crystal & space group & functional & remark & E_f [eV/atom] \\
\hline
SSe₃TaV & P3m1 & TM & doubtful: it includes the strain energy of another functional's geometry & -0.86 \\